HSE06 gives Hf on the Ba site (5-fold site) in Ba4Au3 [#2] (substitution level 1/20) a density of states within about 0.4 eV of the Fermi level of 0.660 states/eV per atom.
HSE06 predicts that the Ca4AuSnN2 (110) surface [#38] (7.1 Å slab) (remark: doubtful: it includes the strain energy of another functional's geometry) has a surface energy of 0.99 J/m².
LDA gives the Ni3CuAl2 (110) surface [#123] (8.2 Å slab) a work function of 5.00 eV.
AK13 gives GaAl2In2BP6 [Cm] a mean electron mass of 0.51 electron masses.
HSE06 predicts that β-cristobalite SiO2 [#227] has a theoretical band gap of 7.19 eV. As measured, SiO2 (amorphous) has a band gap of 8.8 eV (photoconductivity threshold taken as the gap).
r2SCAN+D3(BJ)-ATM predicts that Cl on the O site (site 6 of 6) in BaV3O8 [#11] (with 6.25% chlorine) has a net spin moment of the cell of 3 μB and a largest spin moment on one atom of 0.762 μB.
BEEF-vdW predicts that a sheet of InSbTe3 [Pnma] (2 layers) has a hole mass (harmonic mean over directions) of 0.365 m_e.
r2SCAN+D3(BJ) predicts that a neutral H interstitial defect in RbLiTe [#129] (relative to the pure elements, supercell of 48 atoms) has a defect formation energy of 1.94 eV.
r2SCAN gives the ZrSbSe (100) surface [#71] (5.6 Å slab) a work function of 3.52 eV.
r2SCAN predicts that a neutral In-on-Nb antisite (site 2 of 4) in Nb15In [Pm-3m] (32-atom cell) has a density of states within about 0.4 eV of the Fermi level of 0.982 states/eV per atom.
r2SCAN predicts that Nb on the Ti site in a sheet of TiPtSe4 (substitution level 1/6) has a work function of 4.76 eV.
optPBE-vdW gives the Cd5S3Te2 (11-20) surface [#160] (8.6 Å slab) (remark: doubtful: it includes the strain energy of another functional's geometry) a surface energy of 0.32 J/m².
PBEsol predicts that InAlPSb [P21/m] has a volume of 22.1 Å³ per atom.
r2SCAN-L gives a neutral H interstitial defect in W2TiMoS8 [#25] (supercell of 24 atoms) a density of states within about 0.4 eV of the Fermi level of 0.198 states/eV per atom.
BLYP gives SnSi3 [#156] a density of states within about 0.4 eV of the Fermi level of 0.072 states/eV per atom.
HSE06 gives Sr2ZrMnO6 [Fm-3m] (remark: not the ground state) a volume of 12.3 Å³ per atom.